Simulation summary

| Formula | System | Theory | Remark | Bader charge of Tl (at the start of migration) [e] | Net spin moment (at the start of migration) [μB] | Distance from Tl to its nearest atom (at the start of migration) [Å] | Strain energy of the glass (at the start of migration) [eV] |
|---|---|---|---|---|---|---|---|
| single Tl atom inserted into an organosilicate glass network (SiCOH) with a 2:3 ratio of methyl groups to Si atoms | defect charge +1, ensemble average over cells | r2SCAN | the glass is a bond-switching model | 0.87 | 0 | 2.76 | 0.29 |